MgZnO2 (Pmc21) with 6.25% of the Mg sites occupied by Ga (1.3×10²¹ cm⁻³) (non-SOC calculation, ordered alloy host at its undoped r2SCAN lattice constants, periodic neutral impurity array) was studied in DFT (r2SCAN) (remark: not checked against measurements), where its EF − E_CBM equals 1.082 eV. MgZnO2 (Pmc2₁) with Si replacing 3.12% of the Mg atoms, a dopant density of 6.6×10²⁰ cm⁻³ (non-SOC calculation, ordered alloy host at its undoped r2SCAN lattice constants, periodic neutral impurity array) was studied in DFT (r2SCAN) (remark: not checked against measurements), where its EF − EC (undoped host with the same number of electrons in jellium) equals 1.101 eV. antimony-doped diamond (Fd-3m, 0.781% of C sites substituted, 1.4×10²¹ cm⁻³) (neutral dopants arranged periodically, fixed undoped r2SCAN cell, without spin-orbit interaction) was studied in LAK on r2SCAN geometries (remark: not checked against measurements), where its EF − E_CBM equals 0.260 eV. Within LAK on r2SCAN geometries, Se-doped cubic BN (F-43m) with 3.12% of the N sites substituted (2.7×10²¹ cm⁻³) (neutral dopants arranged periodically, fixed undoped r2SCAN cell, without spin-orbit interaction) (remark: not checked against measurements) is found to have an EF − EC (undoped host with the same number of electrons in jellium) of 0.725 eV.